DFT results

compound	space group	system	functional	remark	result	experimental value
tetragonal Ba$_{2}$O$_{6}$PbZr	I4/m	+1.6% equibiaxial strain in (001), other strain components zero	DFT (PBEsol)	without LO-TO splitting	highest-frequency Γ mode without LO–TO splitting 692 1/cm	-
akimotoite (magnesium metasilicate)	R$\bar{3}$	(0001)-plane biaxial strain: -2%	GW (G0W0@PBEsol)	-	computed band gap 8.81 eV	unstrained MgSiO3 (enstatite, Pbca): band gap = 8.8 eV (300 K, normal-incidence specular reflectance)
As$_{2}$Br$_{2}$TaV	-	2D slab, +1% in-plane biaxial strain	DFT (PBEsol)	-	mean nearest-neighbour (NN) spacing 2.531 Å; thickness between the outermost atoms 3.348 Å; minimum first-shell distance around V 2.485 Å; largest V–ligand distance in the first coordination shell 2.600 Å	-
cubic hafnium disulfide	Pa$\bar{3}$	-	optB88-vdW	-	volume per atom 20.4 Å³/atom	-
monoclinic HfN$_{6}$Ti$_{3}$Zr$_{2}$	Cm	-	DFT (PBEsol)	-	near-Fermi-level density of states (DOS, window half-width ≈ 0.4 eV) 0.362 states/eV per atom	-
antiperovskite CNi$_{3}$Zn	-	-	DFT-LDA	-	near-Fermi-level density of states (DOS, window half-width ≈ 0.2 eV) 0.800 states/eV per atom	-
monoclinic Al$_{2}$GaN$_{3}$	Cm	Cm ordering, 50% unlike pairs	DFT (PBEsol)	-	volume per atom 10.8 Å³/atom	-
InAl3As4	P-43m	+2.25% uniaxial strain along [001], other dimensions held	DFT (PBE)	doubtful	relative permittivity ε$_{r}$ (electronic contribution, averaged over directions) 11.23; orientationally averaged refractive index in the long-wavelength limit 3.352	-